Computed values

V5Ru4Co (P4/mmm), -2.25% biaxial strain in the (001) plane, other dimensions held by DFT (r2SCAN) (remark: doubtful: the average over energy may be far from the value at the Fermi level itself, and can even change the other way) → density of states within about 0.2 eV of the Fermi energy 0.965 states/eV per atom
Ni2Cu2Al3 (I4mm), -1.2% biaxial strain in the (001) plane by r2SCAN+rVV10 → density of states within about 0.2 eV of the Fermi energy 0.319 states/eV per atom, strain energy 1.316 meV atom⁻¹, average of the two in-plane principal stresses (tension taken as positive) -1.433 GPa